1. CdAt2 (R-3m), sheet, 1 layer: HSE06+D3 energy of cleavage 0.15 J m⁻²
2. CuPS (Pnma), (010) facet, film thickness 3.5 Å: DFT (PBEsol) VBM depth below vacuum 5.24 eV